DFT results

Formula & Space group & Method & Remark & Maximum zone-center phonon frequency (no LO-TO splitting) [cm⁻¹] \\
\hline
KScZr2O6 & Amm2, No. 38 & SevenNet-0 (machine-learned potential) & without LO-TO splitting & 772 \\